Calculated properties

With optB88-vdW//rev-vdW-DF2, we obtain for Co(NO)* on Co/Si-terminated CoSi(100) (remark: the same calculation in rev-vdW-DF2 missed its lab check) a formation energy (against Co(s), NH3(g), H2O(g) and H2(g)) of 2.15 eV. With PBEsol (partly with r2SCAN force constants) + T-matrix and Boltzmann transport, we obtain for a Sb<sub>As</sub> center in GaAs (gallium arsenide) (neutral point defects, number density 1·10²⁰ cm⁻³) (remark: the same calculation in r2SCAN missed its lab check) a reduction of the lattice thermal conductivity at 300 K of 19 % and an added thermal resistivity at 300 K of 6.6 m K/kW. Calculations on the O atom (of those within 4 Å) whose 1s level changes most at an O vacancy (charge +2) in amorphous InGaZnO_x (In/Ga/Zn molar ratio 1/3/2) with r2SCAN with half a core hole (remark: such values missed their lab check; a learned potential made the glass; some sites include a lasting rearrangement of the glass) yield a shift of the onset of the O K-edge absorption (relative to the same atom without the defect, mean over the 5 sites where it's bonded to 2 Ga and 1 Zn) of -0.48 eV, a shift of the onset of the O K-edge absorption (relative to the same atom without the defect, mean over the 3 sites where it's bonded to 3 Ga) of -0.11 eV, a shift of the onset of the O K-edge absorption (relative to the same atom without the defect, mean over the 3 sites where it's bonded to 1 In, 2 Ga and 1 Zn) of 0.34 eV, a shift of the centroid of the O K-edge absorption (relative to the same atom without the defect, mean over 16 sites) of -0.12 eV, a shift of the centroid of the O K-edge absorption (relative to the same atom without the defect, lowest of 16 sites) of -0.78 eV and a shift of the centroid of the O K-edge absorption (relative to the same atom without the defect, highest of 16 sites) of 0.47 eV. Calculations on a Ni<sub>i</sub> center in greenockite (CdS) with HSE (remark: a lower state may be missing; a further charge may be stable; this method missed its lab check) yield a highest stable charge of 2 e and a lowest stable charge of 0.00 e. With transition-state theory on optB88-vdW//r2SCAN+rVV10, we obtain for the reaction SiH3(NiPr2) → SiH2(NiPr2)* + H* (SiH3(NiPr2) = (diisopropylamino)silane) at a full inhibitor layer of (dimethylamino)trimethylsilane (bound by SiMe3(NMe2) → SiC5H14N* + ½ H2; 2.0 per nm²), less one molecule per cell, on W(110) (clean surface) (10 Pa gas pressure, 1.48 nm² cell) (remark: not checked against measurements; with estimated vibrations) a Arrhenius activation energy of the reaction from the adsorbed state (250 °C) of 0.05 eV, a log10 of the rate constant of the reaction from the adsorbed state in s⁻¹ (250 °C) of 12.6, a log10 of the reverse rate constant in s⁻¹ (250 °C) of 9.2 and a log10 of the reaction probability per collision (250 °C) of 0.0. Calculations on the band of the Si-N stretch of NH2 bonded to Si (mixed with the motion of the slab's own bonds; rock of NH2 bonded to Si; 2 modes per cell) at the reacting site before the step N-H* + HfCl4 → N-HfCl3* + HCl on low-cristobalite SiO<sub>2</sub>(101) (NH<sub>2</sub> coverage: 4.9 nm⁻²) (cell area 1.6 nm²) with r2SCAN+rVV10 (remark: not checked against measurements; one of several forms of this termination) yield an infrared intensity (per cell, field normal to the surface) of 140 km/mol. Calculations on the reaction Ti(CH3CH(CH2)CH3)Br3* + H* → TiBr3* + CH3CH(CH3)CH3* on Al-terminated Al3Ti(110) with RPBE//rev-vdW-DF2 yield an activation barrier from the separately adsorbed reactants of 0.48 eV. Calculations on an O atom (bonded to 3 Hf at 2.04 to 2.33 Å and 1 W at 2.06 Å; 2.1 Å into the monoclinic HfO2(010) from the electrode's outer plane) in a stack of monoclinic HfO2(010) between W(110) electrodes with LAK ΔSCF on r2SCAN geometries (remark: atoms' shifts narrowly missed their lab check; one small model of the interface; the shift's zero is unsure by a few tenths of an eV) yield a core-level O 1s binding-energy shift (relative to the mean line 3 to 5.5 Å from the metal in the monoclinic HfO2(010)) of -0.29 eV. With r2SCAN+rVV10, we obtain for Zn-substituted wurtzite BeO (50% cation-site substitution) (no applied stress, one SQS realization with cell contents Be<sub>24</sub>Zn<sub>24</sub>O<sub>48</sub>) (remark: not checked against measurements) an electromechanical coupling kt² of 5.1 %. Calculations on the reaction O-H* + Ru(tmm)(CO)3 → O-Ru(CO)3(tmm·H)* (Ru(tmm)(CO)3 = tricarbonyl(trimethylenemethane)ruthenium) at a full inhibitor layer of bis(dimethylamino)dimethylsilane (bound by SiMe2(NMe2)2 + H* → SiC4H12N* + C2H7N; 3.1 per nm²), less one molecule per cell, on amorphous Ta<sub>2</sub>O<sub>5</sub> surface with an OH density of 4.7 nm⁻² (1.27 nm² supercell) with HSE06-D3(BJ)//r2SCAN+rVV10 (remark: not checked against measurements; from a constrained structure, not a true saddle; one patch of a glass that a learned potential made; the slab has a lower form) yield a transition-state energy (relative to the separated reactants) of 0.68 eV, an activation barrier (from the adsorbed state) of 1.24 eV and a shift of the transition-state energy by the inhibitor (inhibited less uninhibited surface, each at its best site) of 0.55 eV. Calculations on a C atom (in C5H9N2, which has no bond to the surface; bonded to H, C and N; one of 2 alike) of reacted 1,3-dimethylimidazol-2-ylidene (turned into C5H9N2 (with H from the slab, with no bond to the surface)) on Si(100)-(2×1) with one OH and one H coadsorbed on each dimer in a non-alternating arrangement along the row (coverage 0.85 × 10¹⁴ cm⁻²) with PBEsol ΔSCF on r2SCAN+rVV10 geometries (remark: other products may be lower; less sure, as electrons probably drifted into a level that the hole pulls down) yield a core-level C 1s binding energy (from the vacuum level of the adsorbate-free surface, calibrated to one measured line) of 291.69 eV. With ωB97X-D3(BJ), we obtain for gaseous GaMe3(OMe2) (name: (dimethyl ether)trimethylgallium) a zero-point energy of 5.170 eV. With RPBE, we obtain for Mo self-diffusion along the Σ9 (221)[1-10] symmetric tilt grain boundary in bcc Mo (remark: the same calculation in r2SCAN missed its lab check) a formation energy of the Mo vacancy of 0.44 eV and a formation energy of the Mo self-interstitial of 0.56 eV. Calculations on the polar Pca2₁ phase of ZrO<sub>2</sub> with 6.25 cat.% Gd and 6.25 cat.% Nb (zero pressure, single Zr<sub>28</sub>Gd<sub>2</sub>Nb<sub>2</sub>O<sub>64</sub> SQS realization, uniform (no nucleation or domain walls) switching through the tetragonal phase) with GGA-PBEsol (remark: not checked against measurements) yield a switching barrier of 29.1 meV per formula unit, an energy of the reversed state relative to the start, with the dopants left in place of -3.6 meV per formula unit and a spontaneous polarization (half the charge switched along c) of 53.7 μC/cm². With CCSD(T)//PBE0-D3(BJ), we obtain for the gas-phase reaction Al(iPr-amd)(CH3)2 → Al(CH3)3 + CH3CH(CH3)NCNCH(CH3)CH3 (iPr-amd: N,N'-diisopropylacetamidinate) (remark: not checked against measurements) a reaction enthalpy at 298 K of 272.5 kJ/mol. Calculations on the gas-phase dissociation MoCp2Cl → MoCp2 + Cl with ωB97M-V//ωB97X-D3(BJ) (remark: not checked against measurements) yield a bond dissociation energy at 0 K of 3.49 eV. With LAK on r2SCAN geometries, we obtain for an O atom (bonded to 1 Ga and 3 Zn; 2.84 Å from the defect) at interstitial H (charge +1; as a hydroxyl; nearest metals Ga at 2.3 Å, In at 2.5 Å, Ga at 2.5 Å, Zn at 2.6 Å and Ga at 2.7 Å) in a-InGaZnO<sub>4</sub> (cooling rate 270 K/ps) (remark: such values missed their lab check; a learned potential made the glass) a quadrupole coupling C_Q of ¹⁷O of -3.04 MHz. Calculations on an In atom (with a share of the trapped electrons; neighbours O at 2.16, 2.23 and 2.25 Å; nearest metal Zn at 2.83 Å; 2.78 Å from the defect) at interstitial H (charge -1; as a hydroxyl; nearest metals Zn at 2.4 Å, Ga at 2.5 Å, Zn at 2.6 Å, In at 2.8 Å and In at 3.0 Å) in amorphous InGaZnO_x (In/Ga/Zn molar ratio 5/1/6) with r2SCAN ΔSCF (remark: not checked against measurements; a learned potential made the glass; it may ionize in a larger cell; metals trap two of the electrons, and in HSE06 such forms are almost never as stable as charge +1; without the cell's charged background, about 0.2 eV higher per unit of positive charge) yield a core-level In 3d binding-energy shift (relative to its element's mean in the defect-free film) of -0.43 eV. With r²SCAN, we obtain for interstitial H in amorphous In-Ga-Zn oxide (In:Ga:Zn = 10:1:1) (charge +1, as a hydroxyl whose O is bonded to In at 2.15 Å, In at 2.16 Å, In at 2.33 Å, with the next O 2.6 Å from H) (remark: a learned potential made the glass; this method's wavenumbers just missed their lab check) a harmonic O-H stretch wavenumber of 3703 cm-1, a O-H bond length of 0.968 Å and a Bader charge of H of 0.60 e. With LAK on r2SCAN geometries, we obtain for an O atom (neighbours Ga at 1.83 Å (which has 4 O), Zn at 1.92 Å (4 O), Zn at 1.98 Å (3 O); 2.83 Å from the defect) at interstitial H (charge -1; as H on metal; nearest metals Zn at 1.6 Å, In at 2.0 Å, In at 2.4 Å, Zn at 2.8 Å and Ga at 3.7 Å) in amorphous InGaZnO_x (In/Ga/Zn molar ratio 2/1/1) (remark: such values missed their lab check; a learned potential made the glass; usually not the lowest form at this charge; includes a lasting rearrangement of the glass) a quadrupole coupling C_Q of ¹⁷O of 5.18 MHz and a field-gradient asymmetry η of 0.74. Calculations on the reaction Si-H + HF → Si-F + H2 of one molecule with one Si-H bond in hydrogenated a-SiCN containing 21 atom % H (Si<sub>46</sub>N<sub>32</sub>C<sub>26</sub>H<sub>28</sub> supercell) (at one 1.49 Å bond picked as typical, with the attacked Si bonded to H at 1.49, N at 1.80, C at 1.88 and C at 1.96 Å, and the leaving H to 1 Si) with PBE0-D3(BJ) on r2SCAN+rVV10 geometries (remark: barely checked against measurements; the glass is a bond-switching model; this glass's gap and easiest reactions may be those of defects; probably about 0.2 eV too low, to judge by coupled cluster on molecules) yield a transition-state energy (relative to the free gas and the empty glass) of 1.28 eV and an activation barrier (from the molecule's lowest state beside the bond) of 1.78 eV. With transition-state theory on HSE06-D3(BJ)//r2SCAN+rVV10, we obtain for the reaction H* + H* → H2(g) (recombinative desorption) at neighbouring atoms of two dimers in one row (Si-H and Si-H) on otherwise clean Si(001)-2×1, with one Ga atom just under the site (2.36 nm² cell) (remark: r2SCAN+rVV10 missed its lab check on barriers; a bare dimer is flat rather than buckled in some state) a log10 of the rate constant of crossing the barrier in s⁻¹ (400 °C) of -1.4, a log10 of the rate constant of crossing the barrier in s⁻¹ (600 °C) of 2.2, a log10 of the rate constant of crossing the barrier in s⁻¹ (800 °C) of 4.5 and a log10 of the rate constant of crossing the barrier in s⁻¹ (1000 °C) of 6.1. Calculations on the surface reaction Ti(NH<sub>3</sub>)Cl_ads → Ti(NH<sub>2</sub>)Cl_ads + H_ads on TiN(100), N/Ti termination with RPBE//rev-vdW-DF2 yield an activation barrier from the adsorbed reactant of 0.65 eV. With r2SCAN on HSE06 geometries, we obtain for a Mg<sub>Al</sub> center in α-Al<sub>2</sub>O<sub>3</sub> (charge 0, spin 1/2, about C1 symmetry, nucleus: Al with 6 O at 1.83 to 1.98 Å, 1.87 Å from the atom with the most spin) (remark: the isotropic part lacks core polarization) an isotropic ²⁷Al hyperfine coupling a of -20.8 MHz and an axial ²⁷Al hyperfine coupling b (A∥ = a + 2b) of 0.60 MHz.